Relaxed structures from a DFT study of the ligand transfer Cl* + Sn(acac)2 → acac* + SnCl(acac), which hands acac to a top Mg atom (originally bonded to 5 Cl) on MgCl2(10-14)

They can include metastable forms and reference structures, such as a clean host or a free molecule. Learned potentials proposed many of the starting structures, and made any amorphous part.

A slab (C10Cl48H14Mg24O4Sn), relaxed in r2SCAN+rVV10 with the first 18 atoms held:
101
Lattice="13.0282 0 0 -5.1109 11.9838 0 0 0 27.5" pbc="T T F"
Cl 9.892 1.832 6.002
Cl 6.869 3.83 6.003
Cl 3.846 5.826 6.003
Cl 0.823 7.823 6.002
Cl -2.2 9.82 6
Cl 7.805 11.818 6
Cl 5.068 1.102 6.438
Cl 2.045 3.099 6.439
Cl -0.978 5.096 6.438
Cl 9.027 7.093 6.437
Cl 6.004 9.091 6.437
Cl 2.981 11.088 6.437
Mg 7.574 1.609 6.532
Mg 4.551 3.606 6.533
Mg 1.528 5.603 6.533
Mg -1.496 7.6 6.531
Mg 8.51 9.597 6.531
Mg 5.486 11.595 6.531
Cl 2.493 0.49 8.933
Mg 4.961 0.929 8.916
Mg 1.925 2.924 8.915
Mg -1.096 4.921 8.921
Mg 8.917 6.916 8.922
Cl 3.45 8.505 8.937
Mg 5.904 8.937 8.913
Mg 2.871 10.933 8.922
Cl 7.437 1.394 8.962
Cl -0.527 2.502 9.002
Cl 4.405 3.376 8.954
Cl 9.487 4.487 9.007
Cl 1.382 5.378 8.953
Cl 6.46 6.508 8.965
Cl -1.646 7.379 8.954
Cl 8.367 9.383 8.962
Cl 0.421 10.497 8.971
Cl 5.344 11.386 8.965
Mg 2.401 0.359 11.406
Cl 4.882 0.832 11.421
Cl 1.914 2.822 11.41
Cl -1.136 4.868 11.426
Cl 3.93 5.933 11.438
Cl 8.842 6.837 11.428
Cl 0.926 7.952 11.382
Mg 3.376 8.397 11.425
Cl 5.812 8.828 11.431
Cl 2.797 10.817 11.443
Mg -0.566 2.447 11.536
Cl 6.95 3.962 11.455
Mg 9.444 4.403 11.543
Mg 6.409 6.409 11.476
Cl -2.096 9.939 11.516
Mg 0.335 10.405 11.501
Cl 12.968 0.033 11.626
Cl 10.025 1.985 11.723
Mg 3.814 5.702 13.849
Mg 0.783 7.681 13.773
Cl 2.469 0.278 13.905
Mg 6.87 3.683 13.86
Cl 3.249 8.228 13.922
Cl -0.504 2.475 14.003
Cl 9.252 4.417 14.021
Cl 6.259 6.269 13.98
Cl -1.551 7.365 14.014
Cl 8.337 9.623 14.001
Cl 0.248 10.159 14.045
Mg -2.286 9.662 14.053
Mg 12.892 0.01 14.204
Cl 7.599 1.475 14.304
Mg 10.05 1.946 14.318
Cl 4.551 3.503 14.49
Cl 1.519 5.513 14.48
O 10.903 0.073 14.762
H 5.556 9.488 14.824
H 9.023 7.883 15.719
C 5.593 9.919 15.822
C 5.322 11.386 15.785
H 6.606 9.757 16.205
O 9.997 2.269 16.267
O -2.399 9.926 16.273
H -2.547 7.174 16.375
H 4.893 9.405 16.478
C 9.613 7.784 16.632
Sn 3.085 0.136 16.715
Cl 0.562 0.303 16.695
C 4.668 11.971 16.854
C 9.662 1.378 17.087
C -2.97 9.118 17.125
H 9.027 7.268 17.389
H 4.319 11.306 17.631
H 8.089 2.231 18.21
C 9.095 1.846 18.398
C -3.176 9.38 18.481
H 9.694 2.676 18.772
O -2.18 11.511 18.777
H 9.357 8.591 19.027
H 9.035 1.056 19.144
C -2.78 10.485 19.237
C -3.054 10.511 20.709
H -3.766 11.315 20.913
H -3.456 9.572 21.081
H -2.136 10.761 21.242

A slab (C10Cl48H14Mg24O4Sn), relaxed in r2SCAN+rVV10 with the first 18 atoms held:
101
Lattice="13.0282 0 0 -5.1109 11.9838 0 0 0 27.5" pbc="T T F"
Cl 9.892 1.832 6.002
Cl 6.869 3.83 6.003
Cl 3.846 5.826 6.003
Cl 0.823 7.823 6.002
Cl -2.2 9.82 6
Cl 7.805 11.818 6
Cl 5.068 1.102 6.438
Cl 2.045 3.099 6.439
Cl -0.978 5.096 6.438
Cl 9.027 7.093 6.437
Cl 6.004 9.091 6.437
Cl 2.981 11.088 6.437
Mg 7.574 1.609 6.532
Mg 4.551 3.606 6.533
Mg 1.528 5.603 6.533
Mg -1.496 7.6 6.531
Mg 8.51 9.597 6.531
Mg 5.486 11.595 6.531
Mg 4.952 0.94 8.918
Mg 1.925 2.923 8.925
Mg -1.095 4.918 8.927
Mg 8.919 6.92 8.923
Cl 3.453 8.501 8.923
Mg 5.908 8.939 8.914
Cl 0.42 10.502 8.94
Mg 2.881 10.934 8.91
Cl 2.491 0.506 9.006
Cl 7.436 1.393 8.959
Cl -0.524 2.494 9.027
Cl 4.404 3.384 8.953
Cl 9.49 4.491 9.004
Cl 1.378 5.376 8.952
Cl 6.465 6.513 8.961
Cl -1.646 7.381 8.953
Cl 8.369 9.387 8.962
Cl 5.353 11.387 8.964
Cl 0.893 7.936 11.349
Cl 4.916 0.841 11.423
Cl 1.902 2.864 11.436
Cl 6.952 3.97 11.428
Cl -1.143 4.875 11.438
Cl 3.929 5.928 11.404
Cl 8.848 6.846 11.432
Mg 3.363 8.376 11.407
Cl 5.809 8.827 11.436
Mg 0.357 10.407 11.432
Cl 2.814 10.8 11.413
Mg 2.438 0.442 11.539
Mg 9.442 4.399 11.539
Mg 6.411 6.41 11.472
Cl -2.11 9.975 11.477
Mg -0.568 2.435 11.56
Cl 10.03 1.976 11.691
Cl 7.899 11.983 11.723
Mg 0.74 7.655 13.739
Mg 6.861 3.692 13.835
Mg 3.786 5.674 13.814
Cl 3.208 8.19 13.895
Mg -2.194 9.838 13.909
Cl 0.328 10.188 13.919
Cl 2.524 0.336 14.022
Cl -0.536 2.485 14.011
Cl 9.246 4.399 14.007
Cl 6.237 6.265 13.958
Cl 7.57 1.463 14.215
Mg 12.934 0.024 14.275
Mg 10.031 1.916 14.283
Cl -1.567 7.533 14.311
Cl 1.471 5.474 14.388
Cl 4.546 3.492 14.454
Cl 8.531 9.66 14.468
O 10.881 0.038 14.696
H 5.62 9.46 14.677
C 5.505 9.856 15.683
C 5.235 11.323 15.664
H 4.911 0.717 15.84
O 9.918 2.188 16.235
H 4.716 9.32 16.207
H 6.446 9.679 16.214
H 0.783 11.38 16.469
H -0.815 9.624 16.6
C 5.171 0.159 16.747
C 4.516 11.875 16.712
Cl 0.151 0.608 16.779
H 9.445 7.934 16.788
C 9.535 1.271 17.004
C -1.527 10.231 17.144
H -1.89 7.609 17.154
C -1.189 11.581 17.333
H 5.61 0.874 17.442
H 4.121 11.182 17.442
C -2.789 8.094 17.524
C -2.616 9.562 17.716
O 3.225 0.436 18.011
H 8.068 2.297 18.139
C 8.962 1.697 18.326
O -3.525 10.115 18.439
H -3.117 7.646 18.462
H 9.68 2.348 18.827
Sn 1.339 0.168 18.897
H 8.708 0.86 18.973

A slab (C5Cl47H7Mg24O2), relaxed in r2SCAN+rVV10 with the first 18 atoms held:
85
Lattice="13.0282 0 0 -5.1109 11.9838 0 0 0 27.5" pbc="T T F"
Cl 9.892 1.832 6.002
Cl 6.869 3.83 6.003
Cl 3.846 5.826 6.003
Cl 0.823 7.823 6.002
Cl -2.2 9.82 6
Cl 7.805 11.818 6
Cl 5.068 1.102 6.438
Cl 2.045 3.099 6.439
Cl -0.978 5.096 6.438
Cl 9.027 7.093 6.437
Cl 6.004 9.091 6.437
Cl 2.981 11.088 6.437
Mg 7.574 1.609 6.532
Mg 4.551 3.606 6.533
Mg 1.528 5.603 6.533
Mg -1.496 7.6 6.531
Mg 8.51 9.597 6.531
Mg 5.486 11.595 6.531
Mg 4.962 0.94 8.919
Mg 1.933 2.931 8.915
Mg -1.094 4.931 8.926
Mg 8.914 6.915 8.926
Cl 3.442 8.498 8.94
Mg 5.897 8.929 8.916
Mg 2.876 10.929 8.916
Cl 2.504 0.511 8.981
Cl 7.441 1.392 8.961
Cl -0.522 2.511 9.003
Cl 4.411 3.387 8.953
Cl 9.494 4.49 9.012
Cl 1.381 5.385 8.953
Cl 6.461 6.506 8.971
Cl -1.647 7.383 8.954
Cl 8.362 9.38 8.96
Cl 0.422 10.503 8.962
Cl 5.345 11.381 8.962
Cl 4.91 0.847 11.432
Cl 1.906 2.857 11.42
Cl 6.965 3.959 11.445
Cl -1.137 4.877 11.443
Cl 3.924 5.931 11.411
Cl 8.846 6.845 11.435
Cl 0.872 7.946 11.404
Mg 3.346 8.372 11.433
Cl 5.802 8.824 11.442
Cl -2.115 9.971 11.444
Cl 2.813 10.802 11.429
Mg 2.452 0.439 11.502
Mg -0.56 2.459 11.523
Mg 6.406 6.399 11.489
Mg 0.361 10.413 11.475
Cl 7.884 11.972 11.524
Mg 9.443 4.399 11.552
Cl 10.053 1.969 11.703
Mg 3.776 5.664 13.823
Mg 0.711 7.685 13.816
Mg 6.873 3.673 13.859
Cl 3.196 8.192 13.916
Mg -2.234 9.788 13.86
Cl 2.405 0.294 13.988
Cl -0.468 2.384 13.988
Cl 9.272 4.393 14.01
Cl 6.235 6.254 13.967
Cl 0.266 10.22 13.958
Mg 7.743 11.893 13.952
Cl 7.633 1.461 14.277
Mg 10.07 1.916 14.303
Cl 4.541 3.472 14.4
Cl 1.454 5.476 14.375
Cl -1.596 7.541 14.4
Cl 8.46 9.63 14.381
O 10.961 0.017 14.716
H 5.563 9.456 14.692
C 5.507 9.837 15.709
C 5.343 11.321 15.722
O 10.074 2.209 16.249
H 4.686 9.356 16.237
H 6.437 9.564 16.213
C 4.723 11.908 16.807
C 9.744 1.315 17.068
H 4.349 11.237 17.568
H 8.182 2.117 18.238
C 9.207 1.768 18.393
H 9.787 2.621 18.744
H 9.196 0.978 19.141
